Computed values

r²SCAN predicts that an O atom (bonded to 1 In, 1 Ga and 1 Zn; 3.74 Å from the defect) at interstitial H (charge -1; as a hydroxyl; nearest metals Zn at 2.4 Å, Zn at 2.4 Å, Zn at 2.5 Å, Zn at 2.5 Å and Ga at 2.6 Å) in low-density amorphous InGaZnO4 (4.75 g/cm³) (remark: such values missed their lab check; a learned potential made the glass; it may ionize in a larger cell; metals trap two of the electrons, and in HSE06 such forms are almost never as stable as charge +1) has a ¹⁷O quadrupolar coupling constant C_Q of 5.27 MHz and a quadrupolar asymmetry parameter η_Q of 0.62.